DFT results

HSE06 run on fcc Ir (Fm-3m), Mo substituting for Ir, 1 in 27 finished: substitutional energy = -1.71 eV
PBEsol run on Ta2NbVN4 (P-6m2), Mn substituting for V, 1 in 4 (remark: doubtful) finished: substitutional energy = 2.46 eV
SG4 run on strontium tin oxide (SrSnO₃) (Imma), rubidium substitutional on strontium, 1 in 6 finished: substitutional energy = 4.90 eV
PET-OMat-S (machine-learned potential) run on Hf5Si3 (P63/mcm), Rh substituting for Hf (15-fold site), 1 in 20 finished: substitutional energy = 0.76 eV